DFT results

## methylated amorphous SiO2 with 2.8 Si-CH3/nm² and 1.4 OH/nm² (model of SiOCH), reaction O-H* + Ru(EtCp)(NC4H4) → O-Ru(EtCp)* + pyrrole (Ru(EtCp)(NC4H4) = (ethylcyclopentadienyl)(pyrrolyl)ruthenium) at a full inhibitor layer of bis(dimethylamino)dimethylsilane (bound by SiMe2(NMe2)2 + H* → SiC4H12N* + C2H7N; 0.7 per nm²), A = 1.45 nm², P = 10 Pa
transition-state theory on optB88-vdW//r2SCAN+rVV10 results
remark: not checked against measurements; from a constrained structure, not a true saddle; one patch of a glass that a learned potential made; the slab may have a lower form; the true top may be higher; with estimated vibrations
log10 of the net rate per site in s⁻¹ at 150 °C, for this reaction in the absence of competing ones: -8.5
log10 of the net rate per site in s⁻¹ at 250 °C, for this reaction in the absence of competing ones: -6.3
log10 of the net rate per site in s⁻¹ at 350 °C, for this reaction in the absence of competing ones: -4.9

## NH2/NH-terminated amorphous Si3N4 (4.3 NH2/nm², 4.3 NH/nm²), reaction N-H* + MoO2Cl2 → N-MoO2Cl* + HCl at a full inhibitor layer of CF3COOH (bound by CF3COOH + NH2* → C2O2F3* + NH3; 3.4 per nm²), less one molecule per cell,, A = 1.16 nm², P = 10 Pa
transition-state theory on r2SCAN+rVV10 results
remark: not checked against measurements; its edge-sharing tetrahedra may be unusually reactive; one patch of a glass that a learned potential made; the slab has a lower form; with estimated vibrations
log10 of the net rate per site in s⁻¹ at 250 °C, for this reaction in the absence of competing ones: -2.1
log10 of the net rate per site in s⁻¹ at 400 °C, for this reaction in the absence of competing ones: -1.8
log10 of the net rate per site in s⁻¹ at 550 °C, for this reaction in the absence of competing ones: -1.6

## clean Ru(0001), reaction [C5H14NSi]* + Hf(OiPr)4 → OiPr* + [C5H14NSi]Hf(OiPr)3* (Hf(OiPr)4 = tetraisopropoxohafnium) at a full inhibitor layer of (dimethylamino)trimethylsilane (bound by SiMe3(NMe2) → SiC5H14N* + ½ H2; 1.9 per nm²), A = 1.57 nm², P = 10 Pa
transition-state theory on r2SCAN+rVV10 results
remark: not checked against measurements; an unconfirmed saddle; the product can fall back, so it assumes a further step that takes 1 s; with estimated vibrations
log10 of the net rate per site in s⁻¹ at 150 °C, for this reaction in the absence of competing ones: -19.9
log10 of the net rate per site in s⁻¹ at 250 °C, for this reaction in the absence of competing ones: -19.4
log10 of the net rate per site in s⁻¹ at 350 °C, for this reaction in the absence of competing ones: -19.0

## clean W(110), reaction [C4H12NSi]* + HfCp(NMe2)3 → NMe2* + [C4H12NSi]Hf(C5H5)(NMe2)2* (HfCp(NMe2)3 = (cyclopentadienyl)tris(dimethylamido)hafnium) at a full inhibitor layer of bis(dimethylamino)dimethylsilane (bound by SiMe2(NMe2)2 → SiC4H12N* + C2H6N*; 1.3 per nm²), A = 1.48 nm², P = 10 Pa
transition-state theory on r2SCAN+rVV10 results
remark: not checked against measurements; from a constrained structure, not a true saddle; the final products' energy is unknown; with estimated vibrations
log10 of the net rate per site in s⁻¹ at 150 °C, for this reaction in the absence of competing ones: -44.2
log10 of the net rate per site in s⁻¹ at 250 °C, for this reaction in the absence of competing ones: -37.1
log10 of the net rate per site in s⁻¹ at 350 °C, for this reaction in the absence of competing ones: -32.3

## amorphous Al2O3 with 7.2 OH per 100 Å² of surface, reaction OH* + OctPO3H2 → C8H18O3P* + H2O (OctPO3H2 = octylphosphonic acid), A = 2.22 nm², P = 10 Pa
transition-state theory on HSE06-D3(BJ)//r2SCAN+rVV10 results
remark: r2SCAN+rVV10 missed its lab check on sticking probabilities; includes a surface proton's move; no saddle was found; one patch of a glass that a learned potential made; other bonds change too; the path is probably at a poor site; the slab has a lower form; with estimated vibrations
log10 of the net rate per site in s⁻¹ at 150 °C, for this reaction in the absence of competing ones: -1.5
log10 of the net rate per site in s⁻¹ at 250 °C, for this reaction in the absence of competing ones: 1.7
log10 of the net rate per site in s⁻¹ at 350 °C, for this reaction in the absence of competing ones: 3.5
log10 of the net rate per site in s⁻¹ at 450 °C, for this reaction in the absence of competing ones: 4.1

## hydroxylated monoclinic HfO2(-111), with 2.3 terminal OH and 2.3 bridging OH per nm², reaction Hf(NMe2)4 → HfC6H18N3* + C2H6N(H)* (in which the surface's O-H bond parts, with what it took from the surface in brackets; Hf(NMe2)4 = tetrakis(dimethylamido)hafnium), 1.31 nm² cell, gas at 10 Pa
transition-state theory on optB88-vdW//r2SCAN+rVV10 results
remark: r2SCAN+rVV10 missed its lab check on sticking probabilities; with estimated vibrations
log10 of the net rate per site in s⁻¹ at 150 °C, for this reaction in the absence of competing ones: 1.2
log10 of the net rate per site in s⁻¹ at 250 °C, for this reaction in the absence of competing ones: 3.3
log10 of the net rate per site in s⁻¹ at 350 °C, for this reaction in the absence of competing ones: 3.9
log10 of the net rate per site in s⁻¹ at 450 °C, for this reaction in the absence of competing ones: 2.9

## bare Cu(111), reaction Hf(NMe2)4 → C8H23HfN4* + H* (by C-H scission; Hf(NMe2)4 = tetrakis(dimethylamido)hafnium) at a full inhibitor layer of acetic acid (bound by AcOH → C2H3O2* + ½ H2; 6.7 per nm²), less one molecule per cell,, 1.48 nm² cell, gas at 10 Pa
transition-state theory on r2SCAN+rVV10 results
remark: not checked against measurements; a product has no bond to the surface, and might desorb; assumes that the H is carried off; with estimated vibrations
log10 of the net rate per site in s⁻¹ at 150 °C, for this reaction in the absence of competing ones: -9.0
log10 of the net rate per site in s⁻¹ at 250 °C, for this reaction in the absence of competing ones: -8.3
log10 of the net rate per site in s⁻¹ at 350 °C, for this reaction in the absence of competing ones: -7.8

## clean TiN(100), reaction [C4H9S]* + Mo(MeCp)(CO)2(NO) → [C4H9S]Mo(MeCp)(CO)(NO)* + CO (Mo(MeCp)(CO)2(NO) = dicarbonyl(methylcyclopentadienyl)(nitrosyl)molybdenum) at a full inhibitor layer of butanethiol (bound by BuSH → C4H9S* + ½ H2; 5.6 per nm²), less one molecule per cell,, A = 1.78 nm², P = 10 Pa
transition-state theory on r2SCAN+rVV10 results
remark: not checked against measurements; an unconfirmed saddle; other bonds change too; the reference layer relaxed to a lower form; with estimated vibrations
log10 of the net rate per site in s⁻¹ at 150 °C, for this reaction in the absence of competing ones: -24.2
log10 of the net rate per site in s⁻¹ at 250 °C, for this reaction in the absence of competing ones: -20.2
log10 of the net rate per site in s⁻¹ at 350 °C, for this reaction in the absence of competing ones: -17.5